First-principles data

crystal, case, theory, remark, net growth per cycle (GPC) of Co at 100 °C [atoms/nm²], net growth per cycle (GPC) of Si at 100 °C [atoms/nm²]
thermal CoSi ALD on Co/Si-terminated CoSi(100) using the pulse sequence Co(iPr-dad)2/Si2Cl6/H2, "doses: 10 Pa for 2 s then 100 Pa for 10 s then 100 Pa for 10 s, with 5 s purges, iPr-dad: 1,4-diisopropyl-1,4-diazabutadiene", a mean-field microkinetic model on rev-vdW-DF2 (worse than guessing on published processes), "this model missed its lab check; growth from the precursor alone may be false; the model has no sink for the precursor's carbon, so any that stays limits growth; some by-products' volatility is assumed; no growth of CoSi, with solid Si3N4 favoured; that may be false, as this functional puts deposition too far uphill; not yet steady", 0.060, 0.061